According to DFT (r2SCAN), K2NaLiS2 (P-4m2, tetragonal) has a mean lattice thermal conductivity at 300 K of 1.418 W/(m K), a lattice thermal conductivity across the c axis at 300 K of 1.445 W/(m K), a lattice thermal conductivity along the c axis at 300 K of 1.365 W/(m K) and a mean lattice thermal conductivity at 300 K with a single isotope of each element of 1.421 W/(m K).
At the rev-vdW-DF2 level, YTiZr (P3m1, trigonal) (lattice parameters set to YScZr values) shows a calculated band gap of 0.00 eV.
At the MACE-MPA-0 (machine-learned potential) level, Zr3NiCu2Al3 (P-62m, hexagonal) shows a shear modulus (Hill average) of 56.51 GPa, a Young's modulus (Hill average) of 146.5 GPa, an elastic constant C11 of 178.7 GPa, an elastic constant C12 of 75.26 GPa, an elastic constant C13 of 100.2 GPa and an elastic constant C33 of 173.1 GPa.
At the MACE-MPA-0 (machine-learned potential) level, SrPdAuSi2 (I-4m2) shows an elastic constant C44 of 48.88 GPa, a Poisson's ratio (Hill average) of 0.305, a longitudinal speed of sound in a polycrystal of 4.260 km/s, a transverse speed of sound in a polycrystal of 2.257 km/s and an elastic Debye temperature of 279.1 K.
According to hybrid DFT (HSE06), Na3Ir3SeS5 (Cm) has a calculated band gap of 2.08 eV.
At the SevenNet-0 (machine-learned potential) level, Pb2SnSe2Te (P-3m1) (+4.5% biaxial strain in the (10-10) plane, other dimensions held) shows an energy relative to the unstrained cell of 33.27 meV/atom and a mean in-plane stress, positive in tension of 3.465 GPa.
At the DFT (r2SCAN) level, CoNi2InSb (P3m1, trigonal) shows a resistivity times mean free path, ρλ (along c) of 26.02 10⁻¹⁶ Ω m².
According to DFT (r2SCAN), YAgO (P4/nmm) (on the lattice of LaAgO) has a mean distance to the nearest neighbour of 2.497 Å and a mean distance from the Y site to its 4 nearest neighbours of 2.279 Å.
According to HSEsol, LaIrZn (P-6m2) (+1.6% uniaxial strain along [1-100]) has a volume of 21.3 Å³ per atom.
At the MVS level, barium aluminum niobate (Fm-3m, cubic) ([111] axis strained uniaxially by +1%) shows a calculated smallest direct gap of 3.513 eV.
According to r2SCAN+SOC, Li2CuVS3Se (Cm, monoclinic) has an energy of formation of -1.06 eV per atom.
At the DFT (r2SCAN) level, CaVZnF6 (P312, trigonal) (+3.6% isotropic strain within the (0001) plane) shows a net moment of 0.33 μB per atom.
According to r2SCAN+D3(BJ)-ATM, Cd3TiRh4 (P4/mmm, tetragonal) has a density of states within about 0.2 eV of the Fermi level of 0.422 states/eV per atom.
At the r2SCAN+D3(BJ) level, BiSc3S2Te4 (R3m, rhombohedral) shows a lattice constant a of 4.065 Å, a lattice constant c of 59.05 Å, a density of 5.414 g/cm³ and a mean distance to the nearest neighbour of 2.780 Å.
According to Stillinger-Weber (force field), Hg5SSe4 (I-4, tetragonal) has a lowest optical phonon at the zone centre (negative if imaginary) of 61.50 cm⁻¹.
According to DFT (PBEsol), Au3Ag2 (C2/m) (-1.2% biaxial strain in the (001) plane) (remark: without LO-TO splitting) has a top optical phonon of 166 cm⁻¹.